Computed values

an As dangling bond (backed by one Al, one Ga and one In) near the interface of Al2O3 on As-terminated In0.5Ga0.5As(001), 1.1 Å into the In0.5Ga0.5As from interface 1, the upper As-terminated (001) face of In0.5Ga0.5As against Al2O3, total charge 0, reaction: As• + H2 → As-H + H by HSE06 hybrid DFT (remark: one path at one site in one model; not checked against measurements) → ΔE(∞), reactants and products each at infinite separation 1.73 eV
HfO2/SiO2 on Si(110), Si dangling bond (backed by three Si, a centre of the Pb family) near the interface, 0.8 Å into the Si from interface 4, the lower (110) face of Si against SiO2, total charge 0, reaction: Si• + H2 → Si-H + H by LC-ωPBE (remark: one path at one site in one model; the same calculation in HSE06 missed its lab check) → ΔE(∞), reactants and products each at infinite separation 1.04 eV
Ge dangling-bond center with three Ge-O back bonds near the interface of nitrided GeO₂ on (001)-oriented Ge, 5.1 Å into the amorphous GeO2 from interface 1, total charge 0, reaction: Ge• + HF → Ge-F + H by r2SCAN+rVV10 (remark: one path at one site in one model; not checked against measurements) → ΔE(∞), reactants and products each at infinite separation 0.54 eV
a C dangling bond (backed by three Si) near the interface of Al2O3 on 4H-SiC(0001), 0.9 Å into the 4H-SiC from interface 2, the C face, (000-1), of 4H-SiC against Al2O3, total charge 0, reaction: C• + H2 → C-H + H by HISS (remark: one path at one site in one model; the same calculation in HSE06 missed its lab check) → ΔE(∞), reactants and products each at infinite separation 0.22 eV
Si(001)/SiO₂ system, Si dangling bond (backed by three Si, a centre of the Pb family) near the interface, 0.9 Å into the Si from interface 1, total charge 0, reaction: Si• + H2 → Si-H + H by HISS (remark: one path at one site in one model; the same calculation in HSE06 missed its lab check) → ΔE(∞), reactants and products each at infinite separation 0.99 eV
a Ge dangling bond (backed by two Si and one Ge) near the interface of SiO2 on relaxed Si0.25Ge0.75(001), 0.9 Å into the Si0.25Ge0.75 from interface 1, total charge 0, reaction: Ge• + H2 → Ge-H + H by HISS (remark: one path at one site in one model; the same calculation in HSE06 missed its lab check) → ΔE(∞), reactants and products each at infinite separation 1.20 eV
N-Ga2Al dangling bond near the polar Al₀.₂₅Ga₀.₇₅N/Si₃N₄ interfaces, 0.9 Å into the Al0.25Ga0.75N from interface 2, the N face, (000-1), of Al0.25Ga0.75N against Si3N4, total charge 0, reaction: N• + H2 → N-H + H by LC-ωPBE (remark: one path at one site in one model; an end point may not be fully relaxed; not checked against measurements) → ΔE(∞), reactants and products each at infinite separation -0.45 eV